DFT results

DFT-PBE predicts that the sodium scandium chloride Na3ScCl6 [P21/c] has an a-axis length of 6.785 angstrom, a b-axis lattice constant of 7.206 angstrom and a c-axis lattice parameter of 12.13 angstrom.
DFT (r2SCAN) gives the O(N) defect (next to 3 In and 1 Sc) in indium gallium scandium nitride InGaSc2N4 [P3m1] (site fraction 1/16) an a-axis length of 3.471 angstrom, a c-axis lattice parameter of 10.73 angstrom, a doped-site bond distance d_avg, averaged over the 4 nearest neighbours of 2.176 angstrom and a per-atom volume change ΔV/V_0 of 0.554 %.
DFT-PBEsol predicts that the S(Te) defect (site 2 of 6) in a sheet of InBi2SbTe6 (site fraction 1/12) has an a-axis length of 4.240 angstrom, a b-axis lattice constant of 7.338 angstrom, a distance between the outermost atomic planes of 7.445 angstrom, a doped-site bond distance d_avg, averaged over the 3 nearest neighbours of 2.657 angstrom and an areal strain based on area per atom of -1.403 %.
DFT (r2SCAN) gives the magnesium cadmium zinc oxide MgCdZnO3 [Cm] an a-axis length of 14.39 angstrom, a b-axis lattice constant of 3.330 angstrom, a c-axis lattice parameter of 6.786 angstrom, a crystal density of 5.251 g/cm³, a mean nearest-neighbour (NN) spacing of 2.005 angstrom and a β angle of the conventional unit cell of 103.4 degrees.
DFT (r2SCAN) gives intermetallic Ti5Nb [P6/mmm] an a-axis length of 4.616 angstrom and a c-axis lattice parameter of 5.615 angstrom.
DFT-PBE predicts that the Al(Si) defect (site 1 of 3) in silicon dioxide (SiO2) [C2] (site fraction 1/8) has an a-axis length of 7.766 angstrom, a b-axis lattice constant of 12.11 angstrom, a c-axis lattice parameter of 4.978 angstrom, a doped-site bond distance d_avg, averaged over the 4 nearest neighbours of 1.752 angstrom and a per-atom volume change ΔV/V_0 of 2.514 %.
DFT-PBEsol predicts that C11b moly disilicide has an a-axis length of 3.194 angstrom, a c-axis lattice parameter of 7.829 angstrom, a crystal density of 6.325 g/cm³, a mean nearest-neighbour (NN) spacing of 2.590 angstrom and a minimum interatomic distance of 2.584 angstrom. Experiment gives it a = 3.2, c = 7.88 Å (tetragonal) and a density of 6.2 g/cm³ (pore-free).
DFT-PBE predicts that Ge substituting for N in Ga2Al2NP3 [C2] (1 in 4) has an a-axis length of 11.93 angstrom, a b-axis lattice constant of 5.302 angstrom, a c-axis lattice parameter of 5.307 angstrom, a doped-site bond distance d_avg, averaged over the 4 nearest neighbours of 2.406 angstrom and a per-atom volume change ΔV/V_0 of 4.842 %.